DFT results

- Pt2NiCu9(0001) surface (P-3m1), 6.3 Å film: r2SCAN specific surface energy 1.5 J/m2
- Mn3FeC4 (Pmm2): LDA average DOS within approximately ±0.4 eV of the Fermi level 0.876 states/eV per atom, spin polarization near EF -20.16 %, largest atomic spin magnetic moment 1.125 μ_B
- W2V2S5Se3 (P3m1), neutral V vacancy (next to 6 S), 36-atom cell: r2SCAN+D3(BJ) (remark: doubtful: the k-mesh, or the interpolation on it, may be too coarse) spin polarization near EF -4.07 %, net spin magnetization integrated over the cell 3.542 μ_B
- Y3CuO6 (P-1), (110) surface, 5.8 Å film: HSE06 specific surface energy 0.9 J/m2